Computed values

Si: the Si(001) surface with 1 B, 2 Cl and 1 H added, structure 7debd7
functional: PBEsol
energy relative to the starting structure: -0.05 eV